DFT results

We ran r2SCAN+rVV10//rev-vdW-DF2 on HF* dissociation into F* and H* on the Si-terminated ZrSi<sub>2</sub> (021) slab, axes labelled so that c < a < b (remark: the same calculation in rev-vdW-DF2 missed its lab check) and found that its activation energy from the adsorbed reactant is 0.02 eV and its E<sub>TS</sub> − E(gas-phase reactant) is -0.48 eV. We ran DD-PBE0 on HSE06 geometries on the complex formed by gallium-site beryllium and gallium-site iron (Be<sub>Ga</sub>–Fe<sub>Ga</sub>) in wurtzite GaN (charge -1, spin 5/2, about C1 symmetry, nucleus: N with 3 Ga at 1.94 to 1.95 Å and 1 Fe at 1.98 Å, 1.98 Å from the atom with the most spin) and found that its a<sub>iso</sub>(¹⁴N) is 5.00 MHz, its dipolar hyperfine coupling T of ¹⁴N (A∥ = A<sub>iso</sub> + 2T) is 0.98 MHz, its quadrupolar coupling constant C<sub>Q</sub> for nitrogen-14 is -0.79 MHz and its integrated spin magnetization in the atom's Voronoi volume is 0.167 electrons. We ran DFT-HSE06 on w-ZnO:Co with Co at 8.33% of cation sites (0 GPa, Zn<sub>44</sub>Co<sub>4</sub>O<sub>48</sub> quasirandom supercell, single configuration) (remark: not checked against measurements) and found that its c-axis longitudinal acoustic velocity with piezoelectric stiffening is 6.45 km s⁻¹. We ran B3LYP-D4/C-PCM on the second intermediate in the aqueous oxidation of the Ge-Ge bond of GeH(GeH3)(OH)-GeH3 (a cluster model of germanium) by H2SO5 (3 further explicit waters, etchant at 1 mol/L, its parts already together, multistep oxidation; at this point: adduct) and found that its Ge–Ge distance to the leaving group is 2.440 Å. We ran HISS on interstitial H in wurtzite BeO (space group P63mc) (net spin 0 μB at charge +1 and 1 μB at charge 0, in a metastable form at charge 0) (remark: one charge is never the lowest (negative U); this method missed its lab check) and found that its (+1/0) donor level above the valence band is 7.69 eV and its (+1/0) donor level below the conduction band is 3.16 eV. We ran optB88-vdW//rev-vdW-DF2 on the SiI<sub>3</sub>N(CH<sub>3</sub>)<sub>2</sub> adsorbate on the Si/Ti-terminated Ti<sub>5</sub>Si<sub>3</sub>(0001) facet (remark: the same calculation in rev-vdW-DF2 missed its lab check on binding energies; the program warned about an electronic state) and found that its adsorption Gibbs free energy ΔG<sub>ads</sub>(T, p) at T = 200 °C and p = 10 Pa, harmonic approximation is -0.48 eV, its adsorption Gibbs free energy ΔG<sub>ads</sub>(T, p) at T = 300 °C and p = 10 Pa, harmonic approximation is -0.17 eV and its adsorption Gibbs free energy ΔG<sub>ads</sub>(T, p) at T = 400 °C and p = 10 Pa, harmonic approximation is 0.14 eV. When Sc(Me-amd)Cp2 adsorbed on Al/Sc-terminated Al3Sc(111) precovered with 2.0 Me-amd per nm² (2.03 nm² cell, Me-amd: N,N'-dimethylacetamidinate) is calculated with rev-vdW-DF2, the net adsorbate charge (Bader partitioning of the electron density) is -0.04 e, the work function shift upon adsorption is -0.31 eV and the harmonic ν<sub>max</sub> of the adsorbate is 3144 cm-1. When the reaction Ru(EtCp)(dmpd)* → Ru(EtCp)* + dmpd* on Ru(10-15) precovered with 5.9 CO per nm² (1.69 nm² cell, dmpd: 2,4-dimethylpentadienyl) is calculated with r2SCAN+rVV10//rev-vdW-DF2 (remark: the same calculation in rev-vdW-DF2 missed its lab check on clean surfaces' barriers; the barrier may be too high, as the path starts above the reactants' lowest state; only an estimate, as no saddle converged), the activation energy from the adsorbed reactant is 0.50 eV.